How well do first-principles methods describe antifluorite Li2Te (Fm-3m)?

### Formation energy
| source | value | notes |
|---|---|---|
| RPBE | -1.033 eV/atom | calculated |
| hybrid DFT (HSE06) | -1.173 eV/atom | calculated |
| BEEF-vdW, with its ensemble's spread | -1.049 eV/atom | calculated |
| PET-MAD-S 1.6+D3(BJ) (machine-learned potential) | -1.219 eV/atom | calculated |
| DFT (PBEsol) | -1.028 eV/atom | calculated |
| r2SCAN+rVV10 | -1.178 eV/atom | calculated |
| DFT (LDA) | -1.071 eV/atom | calculated |
| DFT (r2SCAN) | -1.196 eV/atom | calculated |
| PBE0 | -1.187 eV/atom | calculated |
| LAK | -1.1 eV/atom | calculated |
| DFT (PBE) | -1.043 eV/atom | calculated |
| r2SCAN+rVV10, corrected for spin-orbit coupling | -1.171 eV/atom | calculated |
| rVV10 | -1.051 eV/atom | calculated |
| MACE-MPA-0 (a learned potential that was trained on PBE), at its own relaxed structure and not DFT's | -1.055 eV/atom | calculated |
| experiment | -85 kcal/mol, or -1.23 eV/atom | formation enthalpy, 298 K |
| experiment | -355.64 kJ/mol, or -1.2287 eV/atom | formation enthalpy, 298.15 K |

### Density
| source | value | notes |
|---|---|---|
| DFT (PBE) | 3.398 g/cm³ | calculated |
| optB86b-vdW | 3.43 g/cm³ | calculated |
| hybrid DFT (HSE06) | 3.45 g/cm³ | calculated |
| DFT (r2SCAN) | 3.4 g/cm³ | calculated |
| r2SCAN+rVV10 | 3.45 g/cm³ | calculated |
| DFT (PBEsol) | 3.506 g/cm³ | calculated |
| experiment | 3.39 g/cm³ | fluorite, X-ray |